Computed values

formula & system & functional & remark & result \\
\hline
polar orthorhombic (Pca21) Hf0.5Zr0.5O2 with Mg on 6.25% of the cation sites and compensating vacancies on 3.12% of the O sites & (111) film at +2% biaxial strain, one quasi-random Hf15Zr15Mg2O62 cell, lowest unconstrained path found for polarization reversal in 32 formula units & r2SCAN+rVV10 & - & VTS per cation 33.90 Å^3; calculated band-gap energy (at the transition state) 4.28 eV \\
ZrO₂ in the antipolar orthorhombic Pbca structure with a non-compensated O vacancy content of 3.12% (per O site) & coherent with the polar phase's (111) plane at 0% biaxial strain, in its own energetically preferred orientation, Zr₃₂O₆₂ simulation cell & r2SCAN+rVV10 & - & volume per cation 33.62 Å^3; mean of the two in-plane normal stresses (positive in tension) 1.0 GPa \\
wurtzite AlN with Be on 25% of the cation sites and Ge on 25% of the cation sites & stress-free, one quasi-random Al24Be12Ge12N48 cell, lowest unconstrained path found for polarization reversal in 48 formula units & r2SCAN+rVV10 & - & VTS per cation 20.13 Å^3; saddle-point c/a ratio 1.635; calculated band-gap energy (at the transition state) 2.69 eV \\
polar orthorhombic Hf₀.₅Zr₀.₅O₂ (space group Pca2_1) with 6.25% of the cations replaced by La and 3.12% by W & stress-free cell, one SQS of composition Zr₁₅Hf₁₄La₂WO₆₄, uniform +P to -P reversal, polar ↔ spacer layers & r2SCAN+rVV10 & - & VTS per cation 34.36 Å^3; calculated band-gap energy (at the transition state) 3.13 eV \\
Zn-Si co-doped h-BN-like Al₀.₇₅Sc₀.₂₅N (4.17% Zn, 4.17% Si of cation sites), constrained to be planar & cell and ions relaxed to zero stress, single Al₃₂Sc₁₂Si₂Zn₂N₄₈ SQS cell & r2SCAN+rVV10 & - & volume per cation 21.21 Å^3; c-to-a ratio 1.256 \\
polar orthorhombic (Pca21) HfO2 with Y on 6.25% of the cation sites and Mo on 3.12% of the cation sites & stress-free, one quasi-random Hf29Y2MoO64 cell, uniform polarization reversal with the polar and spacer layers swapping roles & r2SCAN+rVV10 & another path to the same state is lower & VTS per cation 35.53 Å^3; calculated band-gap energy (at the transition state) 2.61 eV \\
polar orthorhombic (Pca21) Hf0.75Zr0.25O2 with Gd on 12.5% of the cation sites and compensating vacancies on 3.12% of the O sites & stress-free, one quasi-random Hf21Zr7Gd4O62 cell & r2SCAN+rVV10 & - & volume per cation 34.23 Å^3; mean anion polar displacement (fluorite reference) 0.242 angstrom \\
P42/nmc tetragonal HfO₂ containing 12.5% aluminum and 6.25% molybdenum on the metal sites & cell and ions relaxed to zero stress, single Hf₂₆Al₄Mo₂O₆₄ SQS cell & r2SCAN+rVV10 & the tetragonal cell is distorted, and is tetragonal only on average & volume per cation 32.65 Å^3 \\